Q: What does HSE06 give for a substitutional Al impurity adjacent to a Fe interstitial (Al_Si–Feᵢ) in c-silicon (charge +1, spin 2, about Cs symmetry, nucleus: Si with 4 Si at 2.34 to 2.41 Å and 1 Fe at 2.47 Å, 2.47 Å from the atom with the most spin, mean of 2 alike)?
A: The Voronoi spin population of the atom is 0.038 electrons, the s-projected spin magnetization within the atom's PAW sphere is -0.001 electrons, the site-projected net spin of p character (PAW sphere) is 0.012 electrons and the Nd↑ − Nd↓ in the atom's PAW sphere is 0.004 electrons.